DFT results

[HSE06] beta-Si₃N₄, Tc_{Si} center, charge 0, spin 1/2, about Cs symmetry, nucleus: Si with 4 N at 1.71 to 1.75 Å, 3.01 Å from the atom with the most spin, mean of 2 alike (remark: the isotropic part lacks core polarization): smallest-magnitude principal value of the ²⁹Si hyperfine tensor = 0.53 MHz, ²⁹Si principal hyperfine coupling constant (intermediate in magnitude) = 2.14 MHz, ²⁹Si HF tensor principal value A_ii (largest in magnitude) = 2.95 MHz